Calculated properties

HSE06 run on Cs2KRbPt2C4 (space group Cm, #8), biaxial ε_∥ = -2%, (010) plane finished: maximum first-shell Rb–neighbour separation r_max = 3.929 Å, strain perpendicular to the (010) plane = 1.591 %
mBEEF run on SrPb3S4 (space group R-3m, #166), [1-100] axis strained uniaxially by -1% finished: strain energy E_s = 0.659 meV atom⁻¹, uniaxial stress (tension positive) = -0.693 GPa